Computed values

compound  symmetry  system  functional  remark  result  experimental value
monoclinic ordered Mg0.8Zn0.2O  C2/m  Zn_i center  r2SCAN with HSE06 band edges  further charges may be stable  spectral width of the emission at T = 300 K (h⁺ capture, initial q = +1) 0.74 eV  -
tetragonal tungstia  P4/ncc  -  r2SCAN  -  energy above the convex hull 5 meV per atom; cohesive energy 6.43 eV per atom; mass density 7.11 g/cm^3; ΔEf with SOC -2.293 eV per atom  WO3 (P21/c): cohesive energy = 2439.8 kJ/mol (standard enthalpy of atomisation at 298 K); WO3 (monoclinic, P21/c): density = 7.2 g/cm³; WO3 (yellow, P21/c): formation enthalpy = -200.8 kcal/mol (298 K)